| Formula | Space group | Theory | Remark | Result |
|---|---|---|---|---|
| orthorhombic Au₆CuMg₅ | Immm | DFT (r2SCAN) | - | single-crystal elastic constant C44 61.0 GPa; single-crystal elastic constant C55 10.3 GPa; single-crystal elastic constant C66 57.2 GPa |
| monoclinic MnLa₂Si₂ | C2/m | DFT (r2SCAN) | - | single-crystal elastic constant C11 89.8 GPa; single-crystal elastic constant C12 49.3 GPa; single-crystal elastic constant C13 33.8 GPa; single-crystal elastic constant C22 142 GPa; single-crystal elastic constant C23 31.0 GPa; single-crystal elastic constant C33 137 GPa |
| Ca3Ni2Sn3 | Cmcm | DFT (r2SCAN) | - | single-crystal elastic constant C44 28.6 GPa; single-crystal elastic constant C55 36.6 GPa; single-crystal elastic constant C66 30.0 GPa |
| tetragonal Au₂RhY | I4/mmm | DFT (r2SCAN) | - | single-crystal elastic constant C11 188 GPa; single-crystal elastic constant C12 132 GPa; single-crystal elastic constant C13 110 GPa; single-crystal elastic constant C33 190 GPa; single-crystal elastic constant C44 65.6 GPa; single-crystal elastic constant C66 74.6 GPa |
| monoclinic Ga₃Rh₄Zr₂ | C2/m | DFT (r2SCAN) | elastically unstable | single-crystal elastic constant C11 255 GPa; single-crystal elastic constant C12 167 GPa; single-crystal elastic constant C13 134 GPa; single-crystal elastic constant C22 195 GPa; single-crystal elastic constant C23 135 GPa; single-crystal elastic constant C33 255 GPa |
| tetragonal Ag₄CoY₅ | P4/mmm | DFT (r2SCAN) | - | single-crystal elastic constant C11 109 GPa; single-crystal elastic constant C12 48.9 GPa; single-crystal elastic constant C13 56.6 GPa; single-crystal elastic constant C33 110 GPa; single-crystal elastic constant C44 35.4 GPa; single-crystal elastic constant C66 34.6 GPa |
| Ce2Si7 | Cmmm | DFT (r2SCAN) | - | single-crystal elastic constant C44 94.5 GPa; single-crystal elastic constant C55 43.5 GPa; single-crystal elastic constant C66 98.5 GPa |
| CaPdPb | Pnma | DFT (r2SCAN) | - | single-crystal elastic constant C11 79.2 GPa; single-crystal elastic constant C12 37.3 GPa; single-crystal elastic constant C13 50.4 GPa; single-crystal elastic constant C22 108 GPa; single-crystal elastic constant C23 70.1 GPa; single-crystal elastic constant C33 102 GPa |
| monoclinic Rh₅Gd₈C₁₂ | C2/m | DFT (r2SCAN) | - | single-crystal elastic constant C46 9.8 GPa |
| Sc3PtC | Imma | DFT (r2SCAN) | - | single-crystal elastic constant C11 185 GPa; single-crystal elastic constant C12 78.6 GPa; single-crystal elastic constant C13 91.6 GPa; single-crystal elastic constant C22 194 GPa; single-crystal elastic constant C23 76.2 GPa; single-crystal elastic constant C33 218 GPa |
| monoclinic MnSbSe₂I | C2/m | r²SCAN+rVV10 | - | single-crystal elastic constant C44 22.0 GPa; single-crystal elastic constant C55 22.1 GPa; single-crystal elastic constant C66 31.9 GPa; single-crystal elastic constant C15 5.3 GPa; single-crystal elastic constant C25 5.1 GPa; single-crystal elastic constant C35 -3.4 GPa |
| YMg9Ag3 | C2/m | DFT (r2SCAN) | - | single-crystal elastic constant C11 99.5 GPa; single-crystal elastic constant C12 30.5 GPa; single-crystal elastic constant C13 32.2 GPa; single-crystal elastic constant C22 81.4 GPa; single-crystal elastic constant C23 43.5 GPa; single-crystal elastic constant C33 84.3 GPa |